Calculated properties

compound  symmetry  system  method  remark  result
Zr4AgCu  #123  -  r2SCAN  -  wavenumber of the lowest-lying optical phonon at the Brillouin zone centre (negative if imaginary) 76.36 cm-1
SrCu3  R-3m  -  PET-OMat-S (machine-learned potential)  without LO-TO splitting  highest phonon wavenumber at q = 0 (without LO–TO splitting) 222 cm-1
Cd6ZnSe7  #160  -  r2SCAN  without LO-TO splitting  highest phonon wavenumber at q = 0 (without LO–TO splitting) 224 cm-1
stannite Ag2ZnSnS4  -  +0.5% biaxial strain in the (001) plane  WC  -  volume per atom 22.8 Å³/atom
Ni9CdIn2  #164  -  PBEsol+SOC  -  density of electronic states g(E) within roughly 0.4 eV on either side of the Fermi level 1.240 states/eV per atom; maximum site-projected spin moment 0.328 μB; largest single-atom μ_orb (magnitude) 0.031 μB
Nb3C  #71  -  SevenNet-0 (machine-learned potential)  -  volume per atom 15.7 Å³/atom
CsAcSeTe  #160  -  r2SCAN+D3(BJ)  -  m_e* 0.52 m0
TaNbCuNi  P4mm  -  AM05  -  density of electronic states g(E) within roughly 0.2 eV on either side of the Fermi level 0.620 states/eV per atom; mean carrier speed at the Fermi energy 3.133 10⁵ m/s